First-principles data

| compound | space group | system | functional | remark | result |
|---|---|---|---|---|---|
| YAgAl4Ge2 | R-3m | (11-20) face, 10.5 Å thin film | HSE06 | - | density of electronic states g(E) within roughly 0.2 eV on either side of the Fermi level 0.314 states/eV per atom |
| Pd5SnTe2 | - | neutral Pd-on-Sn antisite in a sheet, 32-atom cell | rev-vdW-DF2 | - | density of electronic states g(E) within roughly 0.4 eV on either side of the Fermi level 0.574 states/eV per atom |
| Ta3Mo3Al2C4 | P-3m1 | - | r²SCAN+SOC | - | density of electronic states g(E) within roughly 0.4 eV on either side of the Fermi level 0.457 states/eV per atom |
| Mg3Pd3Ga2 | Cmcm | (001) face, 13.1 Å thin film | HSE12s | doubtful: it includes the strain energy of another functional's geometry | surface formation energy 0.97 J/m² |
| K2CdCl4 | C2/m | - | HISS | - | computed smallest direct gap 6.059 eV |
| In4AlP5 | I-4m2 | (100) surface, 6.1 Å film | LDA | - | valence band maximum below the vacuum level 5.26 eV |
| Cs2Cd2AsBi | P4mm | Al substituting for Cd, 1 in 8 | r2SCAN | - | ΔE_sub 0.34 eV |
| MgMn2P2O8F2 | P1 | neutral Mn vacancy (site 2 of 2), 30-atom supercell, elemental reference states | r2SCAN | doubtful: the cell isn't fully relaxed | formation enthalpy 7.52 eV |
| Sc2Zn3Al | P6_3/mmc | (10-10) face, 4.5 Å thin film | r2SCAN | - | nearest-neighbor distance averaged over all atoms 2.701 Å; film thickness t from the outermost nuclear positions 3.422 Å; shortest interatomic distance 2.477 Å |
| Pd2Au3Sn2 | C2/m | (100) face, 4.6 Å thin film | LDA | - | density of electronic states g(E) within roughly 0.2 eV on either side of the Fermi level 0.514 states/eV per atom |
| MgHgZnTe3 | Cm | - | r²SCAN+D4 | - | orientationally averaged effective hole mass (harmonic average) 0.253 m_e |
| Ta3V3CrGa | R3 | - | r2SCAN | - | density of electronic states g(E) within roughly 0.4 eV on either side of the Fermi level 0.971 states/eV per atom; arithmetic mean of the Voigt and Reuss shear moduli 79.40 GPa; modulus of elasticity (Hill average) 210.1 GPa; mixing energy relative to V6CrGa and Ta6CrGa in the Pm-3 structure 50.43 meV/atom; VRH Poisson's ratio 0.323; polycrystalline longitudinal sound velocity 5.181 km s⁻¹ |